Calculated properties

[r2SCAN+rVV10] hydroxylated monoclinic HfO2(-111), with 2.3 terminal OH and 2.3 bridging OH per nm², band of the Mo-O stretch of O bonded to Mo (the higher in wavenumber of 2 such; one mode per cell) at the reacting site after the step O-H* + MoOCl4 → O-MoOCl3* + HCl, 1.3 nm² cell (remark: such values missed their lab check in r2SCAN+rVV10; other bonds also changed, which the equation doesn't show; the product may have lower forms): harmonic wavenumber = 1015 cm-1, harmonic wavenumber with D in place of H = 1015 cm-1
[PBEsol ΔSCF on r2SCAN+rVV10 geometries] Ir(111) with one fcc-bound O atom per four top-layer Ir atoms (2×2 periodicity), C atom (in C7H9Ru; bonded to 3 C and Ru) of the adsorbed product of the step Ru(EtCp)2 → Ru(EtCp)* + EtCp*, coverage 0.98 × 10¹⁴ cm⁻² (remark: not checked against measurements; the product may have lower forms): core-level C 1s binding-energy shift (relative to C bonded to 3 C and Ru in gaseous Ru(EtCp)2, after adding the adsorbate-free surface's work function) = 0.40 eV
[RPBE//r2SCAN+rVV10] hydroxylated hexagonal La2O3(0001), with 10.0 OH per nm², reaction O-Ta(NtBu)(NEt2)2* + H2O → O-Ta(NtBu)(NEt2)(OH)* + HNEt2 (co-reactant's ligand exchange; following O-H* + Ta(NtBu)(NEt2)3 → O-Ta(NtBu)(NEt2)2* + HNEt2; the grafted Ta is bonded to one O and one OH of the surface), 1.20 nm² cell (remark: not checked against measurements): adsorption energy before reaction (negative if bound) = -0.21 eV, reaction energy (from the separated reactants to the separated products) = -1.12 eV, reaction energy (from the separated reactants to the separated products, at the best site found) = -1.46 eV, reaction energy (from the separated reactants to the adsorbed products, before desorption) = -0.14 eV, desorption energy of the gaseous product = -0.97 eV
[r2SCAN with semicore states] gallium zinc oxide (amorphous, 2 Ga per 1 Zn), Zn atom (bonded to 4 O at 1.94 to 2.02 Å), defect-free, melt-quenched sample 4 (remark: such values missed their lab check; a learned potential made the glass): quadrupole coupling C_Q of ⁶⁷Zn = 20.1 MHz
[G0W0@ωB97X-D3(BJ)//ωB97X-D3(BJ)] gaseous ScCl3(OMe2), name: trichloro(dimethyl ether)scandium (remark: not checked against measurements): binding energy of occupied level 13 (counted from the highest, with levels of like energy grouped) = 23.7 eV, binding energy of occupied level 14 (counted from the highest, with levels of like energy grouped) = 23.8 eV, binding energy of occupied level 15 (counted from the highest, with levels of like energy grouped) = 25.2 eV, binding energy of occupied level 16 (counted from the highest, with levels of like energy grouped) = 34.1 eV, binding energy of occupied level 17 (counted from the highest, with levels of like energy grouped) = 39.7 eV
[r2SCAN on HSE06 geometries] monoclinic ZrO2 (space group P21/c), Ni on Zr's site, charge -2, spin 1, about C1 symmetry, nucleus: O with 3 Zr at 2.10 to 2.22 Å and 1 Ni at 2.27 Å, 2.27 Å from the atom with the most spin: quadrupole coupling eQVzz/h of ¹⁷O = -0.68 MHz, net spin on the atom (in its Voronoi cell) = 0.032 electrons
[r2SCAN with semicore states] non-crystalline In–Ga–Zn oxide with [In]:[Ga]:[Zn] = 2:1:2, O atom (bonded to 1 In and 3 Zn at 1.98 to 2.46 Å), defect-free, melt-quenched sample 7 (remark: such values missed their lab check; a learned potential made the glass): quadrupole coupling C_Q of ¹⁷O = 4.11 MHz
[optB88-vdW//rev-vdW-DF2] CH3 adsorbed on Al/Rh-terminated RhAl(110) precovered with 4.0 Cl per nm², 1.01 nm² cell (remark: the same calculation in rev-vdW-DF2 missed its lab check on clean surfaces): adsorption energy (negative if bound) = -1.67 eV, change in adsorption energy from the clean surface (positive if weaker) = 0.16 eV
[r2SCAN+rVV10//rev-vdW-DF2] Al(CH3)2I(ads) → Al(CH3)I(ads) + CH3(ads) on η2-phase CuAl(001), Al/Cu-terminated, Miller indices referred to axes b < c < a (remark: this method puts whole depositions too far uphill): reaction energy (each species adsorbed separately) = 0.09 eV
[transition-state theory on r2SCAN+rVV10] Nb2O5 glass, one N2 molecule, at one cell's bottleneck, in a ring of 6 Nb and 6 O atoms, centred 2.14 Å from the nearest atom of the undisturbed glass, closest contact N to O 2.55 Å (remark: not checked against measurements; a learned potential made the glass; bonds of the glass change; uncertain by an order of magnitude or more; a real film may be far more permeable): log10 of the permeability in mol/(m s Pa) (that cell's, dilute gas, 25 °C) = -28.4, log10 of the permeability in mol/(m s Pa) (that cell's, dilute gas, 200 °C) = -23.5, log10 of the permeability in mol/(m s Pa) (that cell's, dilute gas, 400 °C) = -20.9
[r2SCAN ΔSCF on r2SCAN+rVV10 geometries] bare Cu(100), Ge atom (in GeH3; bonded to 3 H, and to 4 Cu of the surface) of reacted GeH4 (split into GeH3 (on Cu) and H (on Cu)), coverage 0.99 per nm² (remark: not checked against measurements; a 3p hole stands in for the 3d one; other products may be lower): core-level Ge 3d5/2 binding-energy shift (relative to Ge bonded to 4 H in gaseous GeH4, after adding the adsorbate-free surface's work function) = -2.67 eV, initial-state part of the Ge 3d5/2 shift (relative to Ge bonded to 4 H in gaseous GeH4, after adding the adsorbate-free surface's work function) = 0.86 eV, final-state (screening) part of the Ge 3d5/2 shift (relative to Ge bonded to 4 H in gaseous GeH4, after adding the adsorbate-free surface's work function) = -3.53 eV
[LAK on r2SCAN geometries] amorphous In-Ga oxide (In:Ga = 1:5), Ga atom (bonded to 5 O; 3.33 Å from the defect) at an O vacancy (charge +2; the missing O was bonded to 1 In and 2 Ga; nearest metals Ga at 2.2 Å, Ga at 2.4 Å, Ga at 2.8 Å, Ga at 2.8 Å and In at 2.9 Å) (remark: such values missed their lab check; a learned potential made the glass): quadrupole coupling C_Q of ⁷¹Ga = -22.4 MHz
[PBEsol (partly with r2SCAN force constants) + T-matrix and Boltzmann transport] gallium nitride (GaN), Fe interstitial (Fe(i)), q = +1, S = 3/2, n_def = 1×10²⁰ cm⁻³, without phonon–carrier scattering, orientational average (remark: the same calculation in r2SCAN missed its lab check on dopants that give free carriers; the defect's scattering is probably a little low; leaves out scattering by the defect's spin or reorientation): lattice thermal conductivity at 200 K = 123 W/(m K), lattice thermal conductivity at 400 K = 70.7 W/(m K), lattice thermal conductivity at 600 K = 52.1 W/(m K)
[harmonic transition-state theory on RPBE//rev-vdW-DF2] SiH3CH3* → CH3* + SiH3* step on a mixed Ni/Si-terminated NiSi(111) slab carrying 1.9 co-adsorbed Cp per nm², slab area 1.54 × 10⁻¹⁴ cm² per cell (remark: only an estimate, as no saddle converged): log10 of the backward rate constant in s⁻¹ (300 °C, per site at unit coverages) = -9.4, log10 of the reaction probability per collision from the gas (300 °C, if the layer doesn't block it) = -16.6
[optB88-vdW//rev-vdW-DF2] reaction Ni(acac)2(g) + Si2H6(g) → Ni(s) + 2 SiH3OC(CH3)(CHC(CH3)(O))(g), acac: acetylacetonate (remark: this method missed its lab check, putting depositions too far uphill): electronic reaction energy = -0.92 eV, reaction free energy with each gas at 1 bar (200 °C) = -0.97 eV, reaction free energy with each gas at 1 bar (300 °C) = -0.99 eV, reaction free energy with each gas at 1 bar (400 °C) = -1.01 eV
[PBEsol] a single Os adatom on Au(111) (remark: the same calculation in r2SCAN+rVV10 missed its lab check on metal adatoms): adsorption energy from the free atom (negative if bound) = -4.051 eV
[optB88-vdW//rev-vdW-DF2] NbF5* dissociation into NbF4* and F* on Si-terminated NbSi2(10-12) with 5.2 preadsorbed I atoms per nm², slab area 1.53 × 10⁻¹⁴ cm² per cell (remark: the same calculation in rev-vdW-DF2 missed its lab check on clean surfaces' barriers; any barrier to entering the layer is left out; the saddle is mainly another motion than the bond's breaking): energy of the transition state relative to the gas-phase reactant = -0.31 eV
[r2SCAN] niobium trialuminide (NbAl3) (space group No. 139), Be diffusion by exchange with a vacancy, Al sublattice, paired with V_Al, rich limits at the elemental references or the onset of spontaneous vacancy formation, other compounds not considered (remark: this method missed its lab check; diffusion in real samples may be far faster): activation energy of diffusion with equilibrium vacancies (Nb-rich) = 3.15 eV, activation energy of diffusion with equilibrium vacancies (Al-rich) = 3.79 eV
[a mean-field microkinetic model on optB88-vdW//rev-vdW-DF2 (worse than guessing on published processes)] thermal ALD of NiSi2 on Si-terminated NiSi2(111) from Ni(EtCp)2, then Si2Cl6, then H2, doses: 10 Pa for 2 s then 100 Pa for 10 s then 100 Pa for 10 s, with 5 s purges (remark: this model missed its lab check; growth from the precursor alone may be false; the model has no sink for the precursor's carbon, so any that stays limits growth; saturation is unsure, as dense layers rebuild the surface; unlimited, CVD-like growth from an endless supply of gas, off the film's composition): net Ni growth per cycle (200 °C) = 7.1 atoms/nm², net Si growth per cycle (200 °C) = 0.00 atoms/nm², net Ni growth per cycle (400 °C) = 2000 atoms/nm², net Si growth per cycle (400 °C) = 1.2 atoms/nm²
[HSE06 on r2SCAN geometries] SiGe (F-43m) with Mg on 3.12% of the Si sites (7.3×10²⁰ cm⁻³), ordered alloy, periodic array of neutral dopants, at the undoped r2SCAN lattice, no spin-orbit coupling (remark: not checked against measurements; unreliable, as the coarse k-mesh may polarize the carriers falsely; its carriers are neither clearly free nor bound): spin splitting of the conduction band edge (minority minus majority) = 0.014 eV
[LAK on r2SCAN geometries] non-crystalline In–Ga–Zn oxide with [In]:[Ga]:[Zn] = 1:3:6, Ga atom (bonded to 4 O; 3.55 Å from the defect) at interstitial H (charge +1; as a hydroxyl; nearest metals Ga at 2.2 Å, Zn at 2.3 Å, Zn at 2.3 Å, Zn at 2.7 Å and Zn at 2.8 Å) (remark: such values missed their lab check; a learned potential made the glass; includes a lasting rearrangement of the glass): quadrupole coupling C_Q of ⁷¹Ga = 17.1 MHz
[LC-ωPBE-D3(BJ)/SMD//B3LYP-D4] Hf-O bond breaking by H3PO4(aq) in HfO2 modeled as a Hf(OH)F2-OHf(OH)3 cluster, 3 additional explicit waters, etchant concentration 1 mol L⁻¹, via initial coordination of the entering ligand to the metal, not the lowest route located (remark: this method missed its lab check; the metal has fewer neighbors than in many solids, so may react far more easily than its film; the metal may hold too few waters; ωB97M-V's barriers on metals are below measured ones; forms with a further bridge, which can be much lower, were left out): Gibbs energy barrier at 25 °C (largest rise from the reactants or any minimum reached first) = 59.1 kJ/mol
[r2SCAN] Ru2Si (space group No. 62), oxygen displaced off-center from the ruthenium lattice site, Ru 4c site with nearest-neighbor Si at 2.44 Å: relaxation volume (192-site supercell) = 0.6 Å³, distance from the defect atom to the nearest Si atom = 1.71 Å, displacement of the O defect atom from the center of its site = 1.14 Å
[B3LYP-D4/C-PCM] third TS in the Sc-O bond-breaking reaction between HF2⁻(aq) and the Sc2O3 model cluster Sc(OH)2(H2O)-OSc(OH)2(H2O), 3 further explicit waters, etchant at 1 mol/L, a path on which the metal first binds the new group; at this point: Sc-O breaks: Sc-O distance (bond to the leaving group) = 3.093 Å, magnitude of the imaginary frequency = 89 cm-1
[r2SCAN-D4/SMD//B3LYP-D4 with 12 explicit outer waters] dissociation step [Hg(C2H3O2)(H2O)3]⁺ = [Hg(C2H3O2)(OH)(H2O)2] + H⁺ (aqueous), ligand, in any protonation state: acetate (remark: the same calculation in ωB97M-V/SMD missed its lab check; the method's mean absolute error on like measurements is 2.6 log units; a structure keeps a stray imaginary mode): pKa at 25 °C = 0.2
[HSE06] gallium arsenide (GaAs), Sn on the Ga site next to a vacancy on the Ga sublattice (SnGa–VGa), charge 0, spin 1, about Cs symmetry, nucleus: As with 4 Ga at 2.45 to 2.47 Å, 7.87 Å from the atom with the most spin, mean of 2 alike (remark: probably depends on the cell's size; the isotropic part lacks core polarization; in a test radical the isotropic part was over 25% off the all-electron value): principal ⁷⁵As hyperfine value (smallest in size) = -3.16 MHz, principal ⁷⁵As hyperfine value (middle in size) = -3.56 MHz, principal ⁷⁵As hyperfine value (largest in size) = 21.7 MHz
[r2SCAN] silicon carbide (SiC) (space group No. 186), Sn substituting for Si at the C-core vacancy-type Frank partial dislocation, 4H polytype, b = 1/4[0001], line direction ⟨11-20⟩, fault plane (0001), lowest-energy core found, one defect every 12.3 Å along the line (remark: this method missed its lab check in Si): binding energy to the dislocation (positive if they attract, Fermi level 0.57 eV above the valence band) = 1.86 eV, binding energy to the dislocation (positive if they attract, Fermi level 1.74 eV above the valence band) = 1.44 eV
[r2SCAN] amorphous In-Zn oxide (In:Zn = 1:1), Zn atom (neighbours O at 1.92, 1.93, 2.03 and 2.06 Å; nearest metal In at 3.12 Å), defect-free, quenched sample 7 (remark: not checked against measurements; a learned potential made the glass): initial-state Zn 1s binding-energy shift (relative to its element's mean in the defect-free film) = -0.09 eV
[r2SCAN+rVV10] clean Si0.25Ge0.75(001) (2 × 1), band of the scissor of BH2 bonded to Si (one mode per cell) at the reacting site after the step BH3(g) → BH2* + H* (at the two atoms of one dimer (bare Si and bare Si)), computational cell 2.5 nm² in area (remark: not checked against measurements; the product may have lower forms): infrared intensity (per cell, field normal to the surface) = 12 km/mol
[r2SCAN] titanium silicon carbide (Ti3SiC2) (space group No. 194), H bound to the Ti vacancy, lowest-energy Ti site, H coordinated by 3 Ti, one Si atom moved from its own sublattice to the Ti sublattice: vibrational energy ħω of H in the fixed host (lowest of three modes) = 124 meV, vibrational energy ħω of H in the fixed host (middle of three modes) = 141 meV, vibrational energy ħω of H in the fixed host (highest of three modes) = 143 meV
[LC-ωPBE-D3(BJ)/SMD//B3LYP-D4] hydrolytic Si–N scission by the acid H3O⁺(aq) in a Si(NH2)2(OH)-NHSiH3 cluster representing silicon nitride, extra explicit waters: 2, etchant: 1 M, mechanism: associative (remark: this method missed its lab check): Gibbs energy of the reactant complex relative to the separated reactants (25 °C) = -29.6 kJ/mol, Gibbs energy of the first transition state relative to the separated reactants (Si-O forms, 25 °C) = -11.4 kJ/mol, Gibbs energy of the first intermediate relative to the separated reactants (adduct, 25 °C) = -24.9 kJ/mol, Gibbs energy of the second transition state relative to the separated reactants (3 H transfers, 25 °C) = -15.2 kJ/mol, Gibbs energy of the second intermediate relative to the separated reactants (adduct, 25 °C) = -80.7 kJ/mol, Gibbs energy of the third intermediate relative to the separated reactants (adduct, 25 °C) = -43.4 kJ/mol
[r2SCAN] polar orthorhombic (Pca21) ZrO2 with Ce on 12.5% of the cation sites, in-plane lattice fixed to the polar phase's (001) plane at 0% biaxial strain, most stable orientation of this phase, one Zr28Ce4O64 special quasirandom structure (remark: not checked against measurements): energy relative to the polar Pca21 film = 0.0 meV per formula unit